indium-arsenic-selenium glass (17 at.% In, 29 at.% As and 54 at.% Se) by r2SCAN+rVV10 (remark: a learned potential made the glass; this method failed its lab check; its conductivities tend to be low) => Allen-Feldman thermal conductivity (100 K) 0.148 W/(m K), Allen-Feldman thermal conductivity (150 K) 0.158 W/(m K), Allen-Feldman thermal conductivity (200 K) 0.162 W/(m K), Allen-Feldman thermal conductivity (250 K) 0.165 W/(m K), Allen-Feldman thermal conductivity (400 K) 0.167 W/(m K), Allen-Feldman thermal conductivity (500 K) 0.168 W/(m K)
amorphous Si55Sr24Na21 oxide by r2SCAN+rVV10 (remark: a learned potential made the glass; this method failed its lab check; its conductivities tend to be low) => Allen-Feldman thermal conductivity (100 K) 0.373 W/(m K), Allen-Feldman thermal conductivity (150 K) 0.475 W/(m K), Allen-Feldman thermal conductivity (200 K) 0.542 W/(m K), Allen-Feldman thermal conductivity (250 K) 0.589 W/(m K), Allen-Feldman thermal conductivity (400 K) 0.673 W/(m K), Allen-Feldman thermal conductivity (500 K) 0.705 W/(m K)
silicon-nitrogen-oxygen-hydrogen glass (62 at.% Si, 7 at.% N, 7 at.% O and 24 at.% H, 2.115 g/cm3) by r2SCAN+rVV10 (remark: a learned potential made the glass; the alloy has partly unmixed; this method failed its lab check; its conductivities tend to be low) => Allen-Feldman thermal conductivity (100 K) 0.331 W/(m K), Allen-Feldman thermal conductivity (150 K) 0.432 W/(m K), Allen-Feldman thermal conductivity (200 K) 0.493 W/(m K), Allen-Feldman thermal conductivity (250 K) 0.530 W/(m K), Allen-Feldman thermal conductivity (400 K) 0.583 W/(m K), Allen-Feldman thermal conductivity (500 K) 0.598 W/(m K)
Si₃₀.₂Al₄.₅O₆₁.₃N₃.₉ glass by r2SCAN+rVV10 (remark: a learned potential made the glass; this method failed its lab check; its conductivities tend to be low) => Allen-Feldman thermal conductivity (600 K) 1.17 W/(m K)
(Zr₀.₆₉Si₀.₂₆Hf₀.₀₅)O₂ glass by r2SCAN+rVV10 (remark: a learned potential made the glass; this method failed its lab check; its conductivities tend to be low) => Allen-Feldman thermal conductivity (600 K) 1.04 W/(m K)
Si₀.₃₃₇B₀.₆₆₃:H glass (17 at.% H, 1.849 g/cm3) by r2SCAN+rVV10 (remark: a learned potential made the glass; this method failed its lab check; its conductivities tend to be low) => Allen-Feldman thermal conductivity (100 K) 0.275 W/(m K), Allen-Feldman thermal conductivity (150 K) 0.380 W/(m K), Allen-Feldman thermal conductivity (200 K) 0.447 W/(m K), Allen-Feldman thermal conductivity (250 K) 0.490 W/(m K), Allen-Feldman thermal conductivity (400 K) 0.554 W/(m K), Allen-Feldman thermal conductivity (500 K) 0.573 W/(m K)
Ta-Si-Pb-O glass (cation ratio Ta:Si:Pb = 69:21:10) by r2SCAN+rVV10 (remark: a learned potential made the glass; this method failed its lab check; its conductivities tend to be low) => Allen-Feldman thermal conductivity (100 K) 0.310 W/(m K), Allen-Feldman thermal conductivity (150 K) 0.410 W/(m K), Allen-Feldman thermal conductivity (200 K) 0.482 W/(m K), Allen-Feldman thermal conductivity (250 K) 0.535 W/(m K), Allen-Feldman thermal conductivity (400 K) 0.632 W/(m K), Allen-Feldman thermal conductivity (500 K) 0.666 W/(m K)
Si₂₇.₃Zr₉.₁Ba₅O₁₉.₉N₃₈.₇ glass by r2SCAN+rVV10 (remark: a learned potential made the glass; this method failed its lab check; its conductivities tend to be low) => Allen-Feldman thermal conductivity (600 K) 0.954 W/(m K)
amorphous C46H32Si12B10 at 2.359 g/cm³ by r2SCAN+rVV10 (remark: a learned potential made the glass; this method failed its lab check; its conductivities tend to be low) => Allen-Feldman thermal conductivity (100 K) 0.381 W/(m K), Allen-Feldman thermal conductivity (150 K) 0.609 W/(m K), Allen-Feldman thermal conductivity (200 K) 0.791 W/(m K), Allen-Feldman thermal conductivity (250 K) 0.932 W/(m K), Allen-Feldman thermal conductivity (400 K) 1.19 W/(m K), Allen-Feldman thermal conductivity (500 K) 1.28 W/(m K)
amorphous Ge28S52Se20 by r2SCAN+rVV10 (remark: a learned potential made the glass; this method failed its lab check; its conductivities tend to be low) => Allen-Feldman thermal conductivity (600 K) 0.178 W/(m K)
La-doped SiO₂ glass (6 cation % La) by r2SCAN+rVV10 (remark: a learned potential made the glass; the cells have voids; this method failed its lab check; its conductivities tend to be low) => Allen-Feldman thermal conductivity (600 K) 1.03 W/(m K)
antimony-phosphorus-tellurium glass (34 at.% Sb, 14 at.% P and 52 at.% Te) by r2SCAN+rVV10 (remark: a learned potential made the glass; this method failed its lab check; its conductivities tend to be low) => Allen-Feldman thermal conductivity (600 K) 0.166 W/(m K)
Si-Mg-Ti-O glass (cation ratio Si:Mg:Ti = 54:26:20) by r2SCAN+rVV10 (remark: a learned potential made the glass; this method failed its lab check; its conductivities tend to be low) => Allen-Feldman thermal conductivity (100 K) 0.486 W/(m K), Allen-Feldman thermal conductivity (150 K) 0.693 W/(m K), Allen-Feldman thermal conductivity (200 K) 0.836 W/(m K), Allen-Feldman thermal conductivity (250 K) 0.936 W/(m K), Allen-Feldman thermal conductivity (400 K) 1.11 W/(m K), Allen-Feldman thermal conductivity (500 K) 1.17 W/(m K)
(Ti₀.₄₈Zr₀.₂₉Si₀.₂₃)O₂ glass by r2SCAN+rVV10 (remark: a learned potential made the glass; this method failed its lab check; its conductivities tend to be low) => Allen-Feldman thermal conductivity (600 K) 1.13 W/(m K)
amorphous Hf53Lu47 oxide by r2SCAN+rVV10 (remark: a learned potential made the glass; this method failed its lab check; its conductivities tend to be low) => Allen-Feldman thermal conductivity (100 K) 0.399 W/(m K), Allen-Feldman thermal conductivity (150 K) 0.536 W/(m K), Allen-Feldman thermal conductivity (200 K) 0.639 W/(m K), Allen-Feldman thermal conductivity (250 K) 0.713 W/(m K), Allen-Feldman thermal conductivity (400 K) 0.830 W/(m K), Allen-Feldman thermal conductivity (500 K) 0.865 W/(m K)
amorphous Ga20Ge18S62 by r2SCAN+rVV10 (remark: a learned potential made the glass; this method failed its lab check; its conductivities tend to be low) => Allen-Feldman thermal conductivity (600 K) 0.280 W/(m K)
amorphous Ge34Se50Te16 by r2SCAN+rVV10 (remark: a learned potential made the glass; this method failed its lab check; its conductivities tend to be low) => Allen-Feldman thermal conductivity (600 K) 0.149 W/(m K)
Zn-Ga-Sn-O glass (cation ratio Zn:Ga:Sn = 56:26:18) by r2SCAN+rVV10 (remark: a learned potential made the glass; this method failed its lab check; its conductivities tend to be low) => Allen-Feldman thermal conductivity (100 K) 0.473 W/(m K), Allen-Feldman thermal conductivity (150 K) 0.622 W/(m K), Allen-Feldman thermal conductivity (200 K) 0.721 W/(m K), Allen-Feldman thermal conductivity (250 K) 0.789 W/(m K), Allen-Feldman thermal conductivity (400 K) 0.893 W/(m K), Allen-Feldman thermal conductivity (500 K) 0.924 W/(m K)
Al₁₈.₇Si₉Zr₅.₂Hf₄.₅O₅₇N₅.₆ glass by r2SCAN+rVV10 (remark: a learned potential made the glass; this method failed its lab check; its conductivities tend to be low) => Allen-Feldman thermal conductivity (600 K) 1.14 W/(m K)
antimony-tellurium-selenium glass (20 at.% Sb, 66 at.% Te and 14 at.% Se) by r2SCAN+rVV10 (remark: a learned potential made the glass; this method failed its lab check; its conductivities tend to be low) => Allen-Feldman thermal conductivity (600 K) 0.153 W/(m K)
Ti-Bi-O glass (cation ratio Ti:Bi = 55:45) by r2SCAN+rVV10 (remark: a learned potential made the glass; this method failed its lab check; its conductivities tend to be low) => Allen-Feldman thermal conductivity (600 K) 0.884 W/(m K)
amorphous Ta55Si45 oxide by r2SCAN+rVV10 (remark: a learned potential made the glass; this method failed its lab check; its conductivities tend to be low) => Allen-Feldman thermal conductivity (600 K) 0.750 W/(m K)
amorphous Ti42Ta40Si11Ba7 oxide by r2SCAN+rVV10 (remark: a learned potential made the glass; this method failed its lab check; its conductivities tend to be low) => Allen-Feldman thermal conductivity (100 K) 0.362 W/(m K), Allen-Feldman thermal conductivity (150 K) 0.506 W/(m K), Allen-Feldman thermal conductivity (200 K) 0.613 W/(m K), Allen-Feldman thermal conductivity (250 K) 0.692 W/(m K), Allen-Feldman thermal conductivity (400 K) 0.827 W/(m K), Allen-Feldman thermal conductivity (500 K) 0.872 W/(m K)
amorphous As13Se56Te31 by r2SCAN+rVV10 (remark: a learned potential made the glass; this method failed its lab check; its conductivities tend to be low) => Allen-Feldman thermal conductivity (600 K) 0.136 W/(m K)
ITZO glass (Zn:In:Sn = 63:26:11) by r2SCAN+rVV10 (remark: a learned potential made the glass; this method failed its lab check; its conductivities tend to be low) => Allen-Feldman thermal conductivity (600 K) 0.902 W/(m K)
In-Mg-Sn-W-O glass (cation ratio In:Mg:Sn:W = 37:27:19:17) by r2SCAN+rVV10 (remark: a learned potential made the glass; this method failed its lab check; its conductivities tend to be low) => Allen-Feldman thermal conductivity (600 K) 0.838 W/(m K)
(Zr₀.₇₃Si₀.₂₇)O₂ glass by r2SCAN+rVV10 (remark: a learned potential made the glass; this method failed its lab check; its conductivities tend to be low) => Allen-Feldman thermal conductivity (100 K) 0.452 W/(m K), Allen-Feldman thermal conductivity (150 K) 0.635 W/(m K), Allen-Feldman thermal conductivity (200 K) 0.764 W/(m K), Allen-Feldman thermal conductivity (250 K) 0.856 W/(m K), Allen-Feldman thermal conductivity (400 K) 1.00 W/(m K), Allen-Feldman thermal conductivity (500 K) 1.05 W/(m K)
germanium-silicon-antimony-sulfur glass (50 at.% Ge, 11 at.% Si, 9 at.% Sb and 30 at.% S) by r2SCAN+rVV10 (remark: a learned potential made the glass; this method failed its lab check; its conductivities tend to be low) => Allen-Feldman thermal conductivity (600 K) 0.242 W/(m K)
Al-Ti-O glass (cation ratio Al:Ti = 54:46) by r2SCAN+rVV10 (remark: a learned potential made the glass; this method failed its lab check; its conductivities tend to be low) => Allen-Feldman thermal conductivity (100 K) 0.536 W/(m K), Allen-Feldman thermal conductivity (150 K) 0.830 W/(m K), Allen-Feldman thermal conductivity (200 K) 1.05 W/(m K), Allen-Feldman thermal conductivity (250 K) 1.22 W/(m K), Allen-Feldman thermal conductivity (400 K) 1.49 W/(m K), Allen-Feldman thermal conductivity (500 K) 1.58 W/(m K)
C:H glass (15 at.% H, 2.180 g/cm3) by r2SCAN+rVV10 (remark: a learned potential made the glass; this method failed its lab check; its conductivities tend to be low) => Allen-Feldman thermal conductivity (100 K) 0.417 W/(m K), Allen-Feldman thermal conductivity (150 K) 0.739 W/(m K), Allen-Feldman thermal conductivity (200 K) 1.05 W/(m K), Allen-Feldman thermal conductivity (250 K) 1.33 W/(m K), Allen-Feldman thermal conductivity (400 K) 1.92 W/(m K), Allen-Feldman thermal conductivity (500 K) 2.16 W/(m K)
germanium-silicon-tellurium-selenium glass (29 at.% Ge, 13 at.% Si, 42 at.% Te and 16 at.% Se) by r2SCAN+rVV10 (remark: a learned potential made the glass; this method failed its lab check; its conductivities tend to be low) => Allen-Feldman thermal conductivity (600 K) 0.139 W/(m K)
arsenic-selenium glass (13 at.% As and 87 at.% Se) by r2SCAN+rVV10 (remark: a learned potential made the glass; this method failed its lab check; its conductivities tend to be low) => Allen-Feldman thermal conductivity (100 K) 0.128 W/(m K), Allen-Feldman thermal conductivity (150 K) 0.134 W/(m K), Allen-Feldman thermal conductivity (200 K) 0.137 W/(m K), Allen-Feldman thermal conductivity (250 K) 0.138 W/(m K), Allen-Feldman thermal conductivity (400 K) 0.139 W/(m K), Allen-Feldman thermal conductivity (500 K) 0.140 W/(m K)